Calculated properties

DFT (r2SCAN) run on NiCu11Al8 [R-3m, no. 166] finished: E_form = -0.24 eV atom⁻¹
optB86b-vdW run on hafnium molybdate [P-3m1, no. 164] finished: E_form = -2.49 eV atom⁻¹
derived from AMSET without the carriers' screening of phonons (r²SCAN's bands fitted to HSE06's, with spin-orbit coupling), and from the phonons' Boltzmann equation (r²SCAN+rVV10) run on Te5S [C2], temperature: 300 finished: ZT_max (n-type, T = 900 K, κph scaled from 300 K) = 1.70
DFT (r2SCAN) run on zirconium nitride [P6_3/mmc, no. 194] finished: ρ(300 K) = 31.2 μΩ·cm; vs experimental value: ZrN (Fm-3m): resistivity = 21.1 μΩ cm (298 K)
DFT-PBEsol run on CaLa4Ti4O15 [P-3c1, no. 165] (remark: without LO-TO splitting) finished: maximum zone-center phonon frequency (no LO-TO splitting) = 771 cm^-1
HSE06+D3 run on CsZnInAs2 [Cccm, no. 66] finished: calculated VBM–CBM gap = 0.55 eV
r²SCAN, at 300 K with vibrations run on La3Au3As4 [I-43d, no. 220] finished: V(300 K) from r2SCAN with phonon contributions = 24.11 Å^3/atom
DFT (r2SCAN) run on Na2Zn9Al8 [R-3m] finished: E_form = 0.00 eV atom⁻¹
r²SCANh run on double perovskite Tl2NiMnO6 finished: E_form = -1.25 eV atom⁻¹
hybrid DFT (HSE06) run on CsCuO [I4/mmm], temperature: 300 finished: HSE06 BTE lattice thermal conductivity κL in the best-conducting direction at 300 K = 0.87 W m-1 K-1, average lattice thermal conductivity without isotope scattering at 300 K from the Boltzmann transport equation using HSE06 = 0.84 W m-1 K-1, fraction of the scattering of heat-carrying phonons arising from four-phonon (4ph) processes in an HSE06 Boltzmann transport calculation at 300 K = 16.8 %, Λ50 at 300 K (phonon BTE, HSE06) = 8.9 nm, κ_lat (a axis, 300 K, HSE06 BTE) = 0.83 W m-1 K-1, BTE-calculated LTC along the b axis at 300 K using HSE06 = 0.83 W m-1 K-1
DFT (r2SCAN) run on lithium metavanadate [P2_1/c, no. 14], (012)-oriented surface (remark: perhaps lowered by a distortion) finished: surface formation energy = 0.47 J/m2
DFT (r2SCAN) run on lead metatantalate [R-3m, no. 166], (10-14)-oriented surface finished: surface formation energy = 1.00 J/m2
DFT (r2SCAN) run on YGe2Si6O [R-3m, no. 166] finished: V/N = 19.6 Å^3/atom
DFT (r2SCAN) run on Al4SiO8 [F-43m, no. 216] finished: net magnetic moment μ = 0.00 μB/atom
DFT (r2SCAN) run on MoO2Cl2 [Cmc21] finished: G-modulus = 9 GPa, modulus of elasticity = 20 GPa
DFT (r2SCAN) run on Fe3Ni [P4/mmm, no. 123], (221)-oriented surface finished: work function φ = 4.21 eV